DFT results

Compound  Symmetry  Method  Result
Mg$_{2}$Pd$_{4}$Zn$_{3}$  C2/m, #12  r2SCAN  ρλ along the worst axis 15.9 ×10⁻¹⁶ Ω m²
La5CoPb3  P63/mcm  r2SCAN  saturation magnetization 0.001 T; spin polarisation at the Fermi level -73 %
Ag$_{3}$Se$_{4}$Ti  P-43m, #215  r²SCAN+rVV10  N(E$_{F}$) 0.61 per eV per atom
Fe$_{2}$MoP$_{12}$  Pbcn, #60  r2SCAN  4d orbital population per Mo atom (occupied states) 5.5; centroid of the occupied Mo 4d PDOS (E$_{VBM}$ = 0) -2.72 eV; 3d orbital population per Fe atom (occupied states) 7.1; centroid of the occupied Fe 3d PDOS (E$_{VBM}$ = 0) -1.77 eV; 3p orbital population per P atom (occupied states) 3.4; centroid of the occupied P 3p PDOS (E$_{VBM}$ = 0) -4.70 eV